* CoBr₂(100) in Pna2₁: r2SCAN+rVV10 surface energy per unit area 0.35 J/m²
* Sc₂Te₃ in Fddd: DFT-r2SCAN total magnetic moment per atom 0.00 μB/atom
* Nb₂Mn₃Be in R3̄m, double counting: fixed, bands: pbesol, kelvin: 600: PBEsol+DMFT at 600 K with a fixed double counting, paramagnetic DMFT spectral gap in the paramagnetic state 0.0 eV, DMFT mass renormalization 1.49, γ_DMFT per f.u. 25.0 mJ/(mol K²), maximum persistent local magnetic moment along one axis in the paramagnetic state (DMFT) 0.57 μ_B, largest equal-time local moment along one axis in DMFT 2.04 μ_B
* LaCoC in P2₁/c: DFT-r2SCAN atomic volume 15.6 A^3/atom
* RhAu3Sb2 in P2/m: r2SCAN+rVV10 atomic volume 19.8 A^3/atom
* Mg₂WSe₄ in P2₁/c: r2SCAN+rVV10 E_form -1.02 eV atom⁻¹
* BaCo₂RuO₅ in Cm: r2SCAN+U (remark: the magnetic order is undecided) total magnetic moment per atom 0.15 μB/atom
* AlO(CO3) in Ama2: r2SCAN+rVV10 E_form -1.86 eV atom⁻¹
* Ba₂CrNb₄O₉ in Pmmm: DFT-r2SCAN E_form -2.76 eV atom⁻¹
* CaCo₂N₂(011̄1) in P3̄m1: DFT-r2SCAN surface energy per unit area 0.84 J/m²
* InZrN in P4/nmm: DFT-r2SCAN density 7.22 g/cc, cohesive energy 5.57 eV atom⁻¹, electronic DOS g(E_F) 0.35 per eV per atom
* ScGaAl2O6 in Pna21, (100) surface: DFT-r2SCAN surface energy per unit area 1.78 J/m²
* ZnSi2Bi2 in P1: r2SCAN+rVV10 E_form 0.07 eV atom⁻¹
* Li₂Be₄In₅Al₅Si₈N₂₄ in P1: DFT-HSE06 total magnetic moment per atom 0.00 μB/atom
* Zr3Co in Cmcm: DFT-r2SCAN density 6.93 g/cc, energy relative to competing phases 24 meV/atom, cohesive energy 5.58 eV atom⁻¹, electronic DOS g(E_F) 0.98 per eV per atom [experiment: density 7.07 g/cm³ (PuBr3 (BRe3) type)]
* Cr₂GaGe in P4/nmm: DFT-r2SCAN (remark: the magnetic order is undecided) maximum local moment m_max 2.68 μ_B, μ_0M 0.61 T, abs(P(E_F)) 48 %
* TaV₂In in P6₃/mmc: DFT-r2SCAN total magnetic moment per atom 0.00 μB/atom
* In₂Se₂S in Cc: r2SCAN+rVV10 atomic volume 28.1 A^3/atom
* FeRu(BO₃)₂ in R3̄: r2SCAN+U atomic volume 9.1 A^3/atom
* MgScHfTiO₆ in R3: DFT-r2SCAN atomic volume 11.2 A^3/atom
* Fe₆C in C2/m: DFT-r2SCAN total magnetic moment per atom 2.14 μB/atom
* W₅Mo in Cmmm: DFT-r2SCAN B_0 312 GPa
* Fe5B2P in I4/mcm: DFT-r2SCAN B_0 205 GPa
* Ca₂RhSi in Pmc2₁: DFT-r2SCAN E_form -0.64 eV atom⁻¹